We ran r2SCAN on the Ag_Sn defect (site 2 of 2) in Cu2Cd3Sn3O8 (C2, no. 5) (1 in 6) and found that its substitution energy is 1.00 eV.

We ran PET-OMat-S (machine-learned potential) on Hf substituting for Ti (site 1 of 2) in Ti3CN2 (C2/m) (1 in 15) and found that its substitution energy is 0.07 eV.